Calculated properties

[DFT (PBEsol)] Ba₂GeO₂S₂ (0 1 0) [P2₁/m], 9.2 Å thick film: ionization energy = 5.80 eV
[r2SCAN meta-GGA] Ca2MgO3 [Immm], (100) surface, 9.7 Å film: ionization energy = 3.90 eV
[r2SCAN meta-GGA] orthorhombic CaPbO₃ (1 0 0), 11.8 Å thick film: ionization energy = 6.47 eV
[OFR2] NbVO5 [P21/m], (010) surface, 9.2 Å film: ionization energy = 6.48 eV